Computed values

Calculations on P$_\text{S}$ in tin disulfide in C2/m, No. 12 (1 out of 24) with rVV10 yield a net spin magnetic moment per cell of 1 μ_B and a maximum local spin moment of 0.512 μ_B.